Simulation summary

According to hybrid DFT (HSE06), Ta_Si in 4H-SiC (4H polytype, charge -1, spin 1, on the quasi-cubic site of Si, about C3v symmetry, nucleus: C with 4 Si at 1.88 Å, 4.22 Å from the atom with the most spin, mean of 6 alike) has a smallest-magnitude principal value of the ¹³C hyperfine tensor of 6.76 MHz, a middle principal component of the carbon-13 HFC tensor (ordered by magnitude) of 7.01 MHz, a principal ¹³C hyperfine coupling constant of largest magnitude of 8.31 MHz and a core-polarization contribution to the ¹³C isotropic hyperfine coupling constant of -0.20 MHz.
At the hybrid DFT (HSE06) level, B on C's site next to Be on C's site in C in Fd-3m (charge 0, spin 1/2, about Cs symmetry, nucleus: C with 3 C at 1.50 to 1.52 Å and 1 Be at 1.68 Å, with the most spin) (remark: probably depends on the cell's size) shows a smallest-magnitude principal value of the ¹³C hyperfine tensor of 14.0 MHz, a middle principal component of the carbon-13 HFC tensor (ordered by magnitude) of 14.2 MHz, a principal ¹³C hyperfine coupling constant of largest magnitude of 107 MHz and a core-polarization contribution to the ¹³C isotropic hyperfine coupling constant of -35.3 MHz.